Computed values

the reactant complex of the gas-phase protolysis Ga(C2H5)(OH)2 + H2O → Ga(OH)3 + C2H6, singlet / ωB97X-D3(BJ) / relative entropy at 298 K and 1 bar (vs. separated reactants): -134.2 J/(mol K) / q_Hirshfeld (first reactant fragment): -0.18 e
gas-phase adduct of Al(NH2)2F with NH3 preceding protonolysis to Al(NH2)3 and HF, singlet / ωB97X-D3(BJ) / relative entropy at 298 K and 1 bar (vs. separated reactants): -120.7 J/(mol K) / q_Hirshfeld (first reactant fragment): -0.31 e